Calculated properties

According to HSE06 on r2SCAN+rVV10 geometries, a 5-layer stack of WSe2 in AbA BcB CbC BcB AbA stacking (sites lettered from the bottom, anions in capitals) (remark: not checked against measurements) has an E_VBM(Γ) − E_vac (top side) of -5.203 eV, a contribution of layer 1 from the bottom to the valence band maximum of 5 %, a contribution of layer 2 from the bottom to the valence band maximum of 26 %, a contribution of layer 3 from the bottom to the valence band maximum of 39 %, a contribution of layer 4 from the bottom to the valence band maximum of 26 % and a contribution of layer 5 from the bottom to the valence band maximum of 5 %.